First-principles data

* amorphous InGaZnO4, Zn atom (bonded to 4 O; to 5 O without the defect; 2.16 Å from the defect) at an O vacancy holding one H (charge +1; as H on metal; the missing O was bonded to 1 Ga and 2 Zn; nearest metals Ga at 1.7 Å, Zn at 2.2 Å, Zn at 2.3 Å, Ga at 3.2 Å and Ga at 3.4 Å): r2SCAN (remark: such values missed their lab check; a learned potential made the glass) quadrupole coupling C_Q of ⁶⁷Zn 14.0 MHz, field-gradient asymmetry η 0.39